wurtzite aluminum arsenide [P6_3mc] by PBE → lowest Γ-point phonon frequency excluding acoustic modes (imaginary reported as negative) 70.62 cm-1
ZnSnSb2 [I-42d] by PBEsol → V/N 31.1 Å³ per atom
Hf4WSi5 [R-3m] by PBEsol → cell parameter a 3.703 Å, c-axis lattice parameter 45.25 Å, crystal density 9.624 g cm⁻³, average nearest-neighbor distance ⟨dNN⟩ 2.602 Å, shortest bond length from W to its first coordination sphere 2.495 Å, largest W–ligand distance in the first coordination shell 2.495 Å
MgCd2S2Se [P3m1] by MACE-MPA-0 (machine-learned potential) → V/N 26.5 Å³ per atom